First-principles data

- TS2 for Si–N bond cleavage in Si(NH2)2(OH)–N(SiH3)2 (silicon nitride cluster model) by HF2⁻ in water, 3 further explicit waters, etchant at 1 mol/L, associative path; at this point: 2 H transfers: B3LYP-D4/C-PCM Si–N(leaving group) distance 1.778 Å, unsigned wavenumber of the imaginary mode 654 cm-1